Calculations on the etch step (*Ge)(*GeH)2GeH + HBr(g) → (*Ge)(*GeH)2GeBr + H2(g) (HBr replacing H) on H/Ge(110) at a coverage of one H on every top-layer Ge atom (in-plane cell area of 1.36 nm²) with HSE06-D3(BJ)//r2SCAN+rVV10 with a CCSD(T) cluster correction (remark: r2SCAN+rVV10 missed its lab check on barriers) yield a barrier height ΔE‡ above the adsorbed pre-reaction complex of 1.46 eV, a transition-state energy minus the sum of the isolated reactant energies of 1.30 eV and an energy barrier for the back reaction from the adsorbed product complex of 1.56 eV.

Calculations on Au(111) under 3% of biaxial compression with r2SCAN+rVV10 yield a workfunction of 5.3 eV.

Calculations on wurtzite-type AlN with zinc substituted on 8.33% and silicon on 8.33% of the cation sites (0 GPa, Al40Zn4Si4N48 quasirandom supercell, single configuration) with HSE06 (remark: the same calculation in r2SCAN+rVV10 missed its lab check) yield a squared thickness-mode coupling factor k_t² of 5.9 %.

With harmonic transition-state theory on RPBE//rev-vdW-DF2, we obtain for CH3OH(ad) → CH3O(ad) + H(ad) on Cp/Mo(110) (Cp precoverage 2.3 × 10¹⁴ cm⁻²) (A = 1.75 nm²) (remark: the barrier may be too high, as the path starts above the reactants' lowest state; the reactant is unbound in this method, so this means little) a log10 of the forward rate constant in s⁻¹ at 200 °C of 10.0, a log10 of the forward rate constant in s⁻¹ at 300 °C of 10.6 and a log10 of the forward rate constant in s⁻¹ at 400 °C of 11.0.

Calculations on As_N at the (111) intrinsic stacking fault in cubic AlN (space group F-43m) (charge state 0, relative to its bulk site) with PBEsol on rescaled r2SCAN geometries (VASP) (remark: not checked against measurements) yield an E_site (hexagonal stacking, 0.3 Å from the fault midplane toward the anion face) of 0.240 eV, a site energy at 2.2 Å from the fault center toward the cation face (hexagonal stacking) of 0.120 eV and a relative energy of the site with local cubic stacking 4.7 Å from the fault midplane on the cation-face side of -0.062 eV.

With RPBE-D3//r2SCAN+rVV10, we obtain for WF6 precursor or reactant on a dried a-SiO2 film surface with strained, exposed Si and 1.4 free OH/nm² (coverage 0.69 per nm², reacted: split into WF5 (on O) and F (on Si), 1 W-F bond opened) (remark: the same calculation in r2SCAN+rVV10 missed its lab check; one small patch, and a learned potential made the glass; the surface is metastable, as it has a lower form; other products may be lower) a reactive adsorption energy from the gas (negative if exothermic) of -3.19 eV.

With ωB97M-V/SMD//B3LYP-D4, we obtain for the second transition state in the aqueous cleavage of the Ge-Ge bond of Ge(GeH3)(OH)2-GeH3 (a cluster model of germanium) by HF2⁻ with NH4⁺ (3 further explicit waters, etchant at 1 mol/L, its parts already together, direct path with no adduct; at this point: H transfer) a net atomic charge of the germanium centre from intrinsic atomic orbitals of 1.39 e and an IAO atomic charge on the departing Ge atom of -0.15 e.

With rev-vdW-DF2, we obtain for SiF adlayer on the Si-terminated CoSi2 (111) facet (A = 1.12 nm²) (remark: at best metastable in rev-vdW-DF2; lies above a mixture of thinner and denser layers in rev-vdW-DF2) a WF at 12.6 per nm² of 6.46 eV and an adsorbate Bader charge, averaged over the adlayer, at 12.6 adsorbates/nm² of 0.09 e.

With r2SCAN, we obtain for a native O interstitial (O_i) in bixbyite In2O3 (space group Ia-3) (charge +2, atom: In with 5 O at 2.06 to 2.20 Å, 4.3 Å from the defect) a ground-state q_Bader(In) of 1.89 e and a Δq_Bader(In) relative to the pristine bulk of -0.04 e.

Calculations on a free pair of neutral cesium and lanthanum atoms (lowest electronic state found, head-on collision, vs. center-of-mass energy) with scalar-relativistic PBE0 (remark: not checked against measurements) yield a distance of closest approach at 1 eV of 2.575 Å, a distance of closest approach at 3 eV of 2.353 Å, a distance of closest approach at 10 eV of 2.049 Å, a distance of closest approach at 30 eV of 1.730 Å, a distance of closest approach at 100 eV of 1.369 Å and a distance of closest approach at 300 eV of 1.039 Å.

With RPBE, we obtain for tetragonal Pt2CuIn (space group P4/mmm) (remark: not checked against measurements) a λ_ep of 0.168, a transport e-ph coupling strength in the a direction, λ_tr,a of 0.178, a transport electron-phonon coupling constant λ_tr along c of 0.188 and an Allen-Dynes logarithmic average phonon frequency of 10.1 meV.

Calculations on missing O atom with 2 H atoms added, near the boundary of amorphous Al2O3 on amorphous InGaZn4O7 (at a depth of 5.2 Å in amorphous Al2O3 from interface 1) with r2SCAN (remark: one site in one model; shallow levels aren't counted; the passivant doesn't stay bonded at the defect; includes a wider rearrangement of the stack) yield a stable defect charge from VBM to CBM of amorphous InGaZn4O7 of 4 e.